Al<sub>3</sub>AsSb<sub>2</sub> (P6<sub>3</sub>mc, hexagonal) by LDA (remark: doubtful: the gap is so narrow that the bands may be inverted) => average electron effective mass 0.09 m0
Zn<sub>2</sub>Ga<sub>3</sub>ScO<sub>8</sub> (R-3m, rhombohedral) by TASK => average electron effective mass 0.32 m0
Al<sub>7</sub>PAs<sub>6</sub> (R3m, rhombohedral) by r²SCAN => average electron effective mass 0.32 m0
InAl3P2Sb2 (R3m) by PBEsol => average electron effective mass 0.11 m0
Cs<sub>2</sub>SbOCl<sub>5</sub> (I4mm, tetragonal) by r²SCAN => average electron effective mass 0.73 m0
SiCO<sub>4</sub> (C222<sub>1</sub>, orthorhombic) by PBEsol => average electron effective mass 0.57 m0
Tl<sub>2</sub>Ga<sub>2</sub>S<sub>3</sub>Se (Cm, monoclinic) by r²SCAN => average electron effective mass 0.68 m0
B5N2P2As (Cm) by r²SCAN => average electron effective mass 0.34 m0
HgCd<sub>2</sub>S<sub>2</sub>Se (R3m, rhombohedral) by HISS+SOC => average electron effective mass 0.12 m0
Hg3NBr3 (Pm) by SOGGA => average electron effective mass 0.17 m0
BaFe<sub>2</sub>O<sub>6</sub> (P-31m, trigonal) by HSE06 (remark: not the ground state; doubtful) => average electron effective mass 2.26 m0
MgZnSi2P4 (Cm) by r²SCAN => average electron effective mass 0.37 m0
Sr2ZnTeO6 (C2/m) by r²SCAN => average electron effective mass 0.36 m0
Y<sub>2</sub>ZrO<sub>5</sub> (Cmcm, orthorhombic) by optB86b-vdW => average electron effective mass 0.79 m0
Nb<sub>2</sub>O<sub>2</sub>I<sub>3</sub>Br (P1, triclinic) by HSE06+D3(BJ) => average electron effective mass 0.84 m0
BeZn4Te5 (R3m) by r²SCAN => average electron effective mass 0.13 m0